First-principles data

| Compound | Space group | Theory | Remark | Formation energy per atom [eV per atom] |
|---|---|---|---|---|
| SnReMoS₆ (tin rhenium molybdenum sulfide) | P3m1, No. 156 | SOGGA | doubtful: it includes the strain energy of another functional's geometry | -0.36 |
| intermetallic PrMnTiSn₂ | I4̄m2, No. 119 | MACE-MPA-0 (machine-learned potential) | - | -0.37 |
| LaScAl₂O₆ (lanthanum scandium aluminum oxide) | Imm2, No. 44 | DFT-PBEsol | - | -3.35 |
| InAl3PSb3 | R3m | MS2 | doubtful: it includes the strain energy of another functional's geometry | -0.24 |
| In2NbSbO8 | P2 | WC | doubtful: it includes the strain energy of another functional's geometry | -1.86 |
| VSnO₄ (vanadium tin oxide) | Pmc2₁, No. 26 | DFT (r2SCAN) | - | -2.11 |
| Sc2Pd4ZnIn | C2 | DFT-PBEsol | - | -0.81 |
| Al₆Co₂PtRh₂Ru | Pmm2, No. 25 | BLYP | doubtful: it includes the strain energy of another functional's geometry | -0.81 |
| VAlF5 | Immm | RPA@r²SCAN | - | -3.39 |
| C₂CdN₂Se₂ | P2₁/c, No. 14 | HSE06+D3(BJ) | - | 0.28 |
| Li3CuCl6 | R3 | DFT (r2SCAN) | - | -1.42 |
| PdPt₃Si₄ (palladium platinum silicide) | Cc, No. 9 | rMS-RPBEl | doubtful: it includes the strain energy of another functional's geometry | -0.66 |
| GeSi6C3 | R3m | rev-vdW-DF2 | - | 0.22 |
| PtCu6In | P-6m2 | RPA@r²SCAN | - | -0.10 |
| ordered Mg₀.₂₅Cd₀.₅Zn₀.₂₅O | Pmm2, No. 25 | rev-vdW-DF2 | - | -1.54 |
| intermetallic PdIn₆ | P4/mmm, No. 123 | SevenNet-l3i5 (machine-learned potential) | - | -0.17 |